Computed values

a-InGaZnO₄ cooled at a rate of 270 × 10¹² K/s, O atom (bonded to 1 In and 2 Ga; to 2 In and 1 Ga without the defect; 2.38 Å from the defect) at an O vacancy (charge +2; the missing O was bonded to 1 In and 2 Ga; nearest metals Ga at 1.6 Å, Ga at 2.1 Å, In at 2.3 Å, In at 3.3 Å and Zn at 3.6 Å) by r2SCAN (remark: not checked against measurements; a learned potential made the glass; includes a lasting rearrangement of the glass; without the cell's charged background, about 0.2 eV higher per unit of positive charge; with the core hole its sign may differ) => initial-state O 1s core-level binding energy shift relative to the O average in the defect-free film 0.87 eV, O 1s BE shift (initial state only, same atom, defective minus pristine) 0.81 eV